Calculated properties

1. orthorhombic LaYIrGa (space group Amm2): r2SCAN imaginary part of the interband dielectric function at 3 eV 9.9, imaginary part of the interband dielectric function at 5 eV 8.3
2. monoclinic Hf2TiFe2Pd2As4 (space group Pm): r2SCAN net magnetization 0.26 T, spin polarisation at the Fermi level -53 %
3. tetragonal Fe5Ir4 (space group I4/mmm): r2SCAN net spin moment 0.00 μ_B/atom
4. RhPt4B3 (space group Cc): r2SCAN volume per atom 12.4 Å^3/atom
5. orthorhombic ScUS3 (space group Cmcm): r2SCAN single-crystal elastic constant C44 35.8 GPa, single-crystal elastic constant C55 49.3 GPa, single-crystal elastic constant C66 61.9 GPa
6. monoclinic BaBe2MnF8 (space group C2/m): r2SCAN+U mean Mn spin magnetic moment including the spin polarization it induces 5 μB
7. trigonal KTlPaCl6 (space group P-31c): HSE06 calculated band gap E_g 3.40 eV
8. orthorhombic MgZn2S3 (space group Cmc2_1): r2SCAN electron effective mass along c 0.22 mₑ, electron effective mass along the b axis 0.25 mₑ, m_e*[100] 0.25 mₑ